Calculated properties

formula; space group; method; remark; E_f [eV/atom]
Hg4PbSe4Te; No. 119; r2SCAN+SOC; doubtful: it includes the strain energy of another functional's geometry; -0.3
Ni4Se3O; No. 121; DFT (PBEsol); doubtful: it relaxed to a cell whose proportions differ from the given one's by over 8%; -0.2
IrLaScSr2; No. 123; PET-MAD-S 1.6 (machine-learned potential); -; 0.1
ordered Ba2Zn0.5Cd0.5; No. 65; PET-MAD-S 1.6 (machine-learned potential); -; -0.2